DFT results

When ZrWSe$_{2}$Te$_{2}$ in P3m1 is calculated with r2SCAN+rVV10, the density of electronic states g(E) within roughly 0.2 eV on either side of the Fermi level is 0.393 states/eV per atom.
We ran GGA-PBE on Cu$_{3}$Ag$_{3}$Sn$_{2}$ in Pm (remark: doubtful) and found that its density of electronic states g(E) within roughly 0.2 eV on either side of the Fermi level is 0.373 states/eV per atom.